First-principles data

crystal & space group & case & theory & result \\
\hline
Fr$_{2}$ScAgCl$_{6}$ & #225 & - & PET-MAD-S 1.6 (machine-learned potential) & energy of formation -2.10 eV per atom \\
Ba$_{4}$Sc$_{3}$O$_{10}$ & #139 & substitutional Sr impurity at the Ba site (12-fold site), 1 out of 8 & DFT-PBEsol & density of states within about 0.4 eV of the Fermi level 0.942 states/eV per atom \\
ZrPd$_{2}$Ag & #123 & - & PBEsol+DMFT & largest lasting moment of a d shell in the paramagnet 0.008 μB; largest instantaneous moment of a d shell 0.749 μB; mass enhancement of the quasiparticles 1.008 \\
Zr$_{3}$Ti$_{3}$Ge$_{2}$P & #189 & neutral Ti vacancy defect, periodic cell with 27 atoms & hybrid DFT (HSE06) & density of states within about 0.4 eV of the Fermi level 0.504 states/eV per atom \\